Calculations on cobalt aluminide (CoAl) [Pm-3m, cubic] (stretched equally in all directions within (110), thickness unconstrained) with r²SCAN (remark: run without spin, though a magnetic state lies lower at the highest stress) yield an in-plane normal stress (along [001], at the highest stress, positive in tension) of 20.8 GPa, an in-plane normal stress (perpendicular to [001] in the plane, at the highest stress, positive in tension) of 33.2 GPa, a shortest Co-Co distance (among the unstrained crystal's neighbours, at the highest stress) of 2.9 Å, a longest Co-Co distance (among the unstrained crystal's neighbours, at the highest stress) of 3.19 Å, a shortest Al-Al distance (among the unstrained crystal's neighbours, at the highest stress) of 2.9 Å and a longest Al-Al distance (among the unstrained crystal's neighbours, at the highest stress) of 3.19 Å.